Simulation summary

(001)-oriented polar orthorhombic Hf₀.₅Zr₀.₅O₂ (space group Pca2_1) between short-circuited titanium-terminated TiN(111) electrodes, 8 cation planes thick, ordered alloy, rock-salt TiN strained to fit the film, single domain, polarization counted from cubic fluorite, with Sn in place of all the outermost cations at its top interface by RPBE on r2SCAN+rVV10 geometries (remark: not checked against measurements; an interface reacted; such voltages were far off in lab checks, mostly with the wrong sign) -> built-in voltage (ΦBn,top − ΦBn,bottom)/q at D = 0 1.54 V
a shorted capacitor of polar (Pca21) Hf0.5Zr0.5O2 (001) between W(110) electrodes, 8 cation planes thick, ordered alloy, bcc W strained to fit the film, single domain, polarization counted from cubic fluorite, with Sn in place of all the outermost cations at its top interface by RPBE on r2SCAN+rVV10 geometries (remark: not checked against measurements; an interface reacted; such voltages were far off in lab checks, mostly with the wrong sign) -> built-in voltage (ΦBn,top − ΦBn,bottom)/q at D = 0 0.40 V
hexagonal wurtzite Al₀.₆₇Sc₀.₃₃N(0001) slab between the Ti-terminated (111) surfaces of two TiN electrodes shorted together, 8 cation planes thick, ordered alloy with zigzag chains of the rarer cation, rock-salt TiN strained to fit the film, single domain, with 1/3 F added for each outermost cation at its top interface by TASK on r2SCAN+rVV10 geometries (remark: not checked against measurements; the electrode is strained by up to 5.6%; an interface reacted; a band edge is near the Fermi level in r2SCAN+rVV10, so carriers may spill into the film; such voltages were far off in lab checks, mostly with the wrong sign) -> built-in voltage (ΦBn,top − ΦBn,bottom)/q at D = 0 -0.34 V
short-circuited Pt(111)/wurtzite AlN(0001)/Pt(111) capacitor, 8 cation planes thick, fcc Pt strained to fit the film, single domain, with 1/3 F added for each outermost cation at its top interface by TASK on r2SCAN+rVV10 geometries (remark: not checked against measurements; an electrode reconstructed; an interface reacted; such voltages were far off in lab checks, mostly with the wrong sign) -> built-in voltage (ΦBn,top − ΦBn,bottom)/q at D = 0 -0.58 V